[DFT (r2SCAN)] α-Fe2O3: formation energy per atom = -1.69 eV per atom; vs expt.: formation enthalpy = -824.2 kJ/mol (haematite, 298.15 K)
[DFT-PBE] Cr3Si-type Nb3Sb: formation energy per atom = -0.29 eV per atom
[r2SCAN+U] Cs2LiCrF6 (#225): formation energy per atom = -3.10 eV per atom
[DFT (r2SCAN)] Fe2Co3RuGe2 (#115): formation energy per atom = -0.19 eV per atom
[DFT (r2SCAN)] Mg2TiPt3 (#123): formation energy per atom = -0.94 eV per atom
[DFT (r2SCAN)] MnThN3 (Pm-3m): formation energy per atom = -0.92 eV per atom
[r2SCAN+U] Sr2FeSiO6 (#225): formation energy per atom = -2.66 eV per atom
[DFT (r2SCAN)] PrTaO4 (#13): formation energy per atom = -3.49 eV per atom
[DFT-PBE] ScTaIr2 (#131): formation energy per atom = -0.71 eV per atom
[DFT-PBE] NdPt2B (#180): formation energy per atom = -0.93 eV per atom
[DFT (r2SCAN)] Sc2OsTl (#225): formation energy per atom = -0.30 eV per atom
[r2SCAN+rVV10] ordered Mg0.5Cd0.5Se0.25S0.75 (#115): formation energy per atom = -1.19 eV per atom
[DFT (r2SCAN)] beta-Bi2O3: formation energy per atom = -1.27 eV per atom; vs expt.: Bi2O3 (monoclinic, P21/c): formation enthalpy = -574 kJ/mol (298 K)
[r2SCAN+rVV10] RbVO2F (#25): formation energy per atom = -2.70 eV per atom
[DFT (r2SCAN)] VCrGeC (P63mc), no spin: formation energy per atom = -0.23 eV per atom
[DFT-PBE] Mn2Zn2N (#139): formation energy per atom = -0.07 eV per atom